crystal & symmetry & case & theory & remark & calculated bandgap energy [eV] & measured \\
\hline
InBi & P4/nmm & biaxially strained by -1.2% in the (100) plane & MS0 & - & 0.00 & - \\
Mn2Se3 & R-3c & - & r²SCAN & - & 0.00 & - \\
HfTiS$_3$Se & Cm & - & GW (G₀W₀@HSE06) & - & 1.21 & - \\
YTa$_7$O$_{19}$ & P$\bar{6}$c2 & biaxially strained by +1.5% in the (0001) plane & CAM-B3LYP & - & 7.87 & - \\
XeF$_4$ & I4/m & shear strain of +3% between the [001] and [110] directions & r2SCAN+D3(BJ) & - & 3.81 & - \\
Ca$_5$Ga$_2$P$_4$ & Cmce & at 2 GPa & GGA-PBEsol & - & 0.00 & - \\
Ge$_2$Bi$_2$Se$_5$ & Cm & - & r²SCAN & - & 0.47 & - \\
Eu$_2$NiCuAs$_2$ & P$\bar{6}$m2 & - & PBEsol+SOC & - & 0.00 & - \\
Cs$_2$Rb$_2$Au$_2$PAs & Pm & - & r²SCAN & - & 1.02 & - \\
Zn3HgSe4 & Pmm2 & Pm order & PBE0 & - & 2.16 & - \\
MgScTi$_4$Ni$_6$ & I4/mmm & -1.6% strain applied along the [110] axis & r²SCAN & - & 0.00 & - \\
SnS$_2$ & - & atomically thin sheet & GLLB-SC & - & 2.91 & - \\
C$_{12}$H$_4$P$_2$Se$_2$ & P$\bar{1}$ & - & SCAN0 & - & 1.96 & - \\
LiSc$_2$OsO$_6$ & P2$_1$/c & biaxially strained by +1% in the (001) plane & r²SCAN & - & 0.72 & - \\
hexagonal WC & P-6m2 & -3% uniaxial strain along [11-20] & HSE12s & - & 0.00 & unstrained WC (P-6m2): band gap = 0 eV (a metal, no gap) \\
LiAgAl$_2$Se$_4$ & I$\bar{4}$ & fixed LiAgGa$_2$Se$_4$ cell & LDA & - & 1.79 & - \\
Fe$_4$Pt$_3$Pd & Pmmm & - & HSE & - & 0.00 & - \\
HfTiNbSn & P4mm & biaxially strained by +0.8% in the (001) plane & HISS & - & 0.00 & - \\
K6Fe2O5 & Cm & +1.6% uniaxial strain along [001], other dimensions held & PBEsol+DMFT & - & 1.39 & - \\
Pb$_4$HgTe$_5$ & I4/mmm & - & r2SCAN+rVV10 & - & 0.00 & - \\
TiMnO$_3$-II & - & biaxially strained by -1.6% in the (0001) plane & r²SCAN & - & 1.49 & - \\
LaH$_2$Br & R$\bar{3}$m & shear strain of +2.25% between the [11$\bar{2}$0] and [0001] directions & vdW-DF & - & 2.47 & - \\
V2Ti3Si4 & P21/c & - & r²SCAN & - & 0.00 & - \\
CrCo$_5$ & Amm2 & - & GGA-PBEsol & doubtful & 0.00 & - \\
TaCo$_4$Ga$_3$ & I4/mmm & - & mBEEF & - & 0.00 & - \\
VAg$_8$ & I4/mmm & fixed VPt$_8$ cell & PBEsol+DMFT & - & 0.00 & - \\
CaGe$_4$O$_9$ & C2 & - & TPSS & - & 3.45 & - \\
LaTaN$_2$O & Fmmm & -3% strain applied along the [100] axis & HSE03 & - & 1.43 & unstrained LaTaN2O (perovskite): optical gap = 2.0 eV (powder, 298 K, diffuse reflectance onset) \\
Cs$_2$SrBe$_2$F$_8$ & R$\bar{3}$m & - & r²SCAN & - & 7.99 & - \\
RbTlAg$_2$Te$_2$ & P$\bar{3}$m1 & P$\bar{3}$m1 ordering, 25% unlike pairs & HSE & - & 1.13 & - \\
Cu$_8$Sn$_3$ & C2/m & - & MS0 & - & 0.00 & - \\
C3H20N4S10 & Fmm2 & at 1.5 GPa & HSE06+D3(BJ) & - & 2.50 & - \\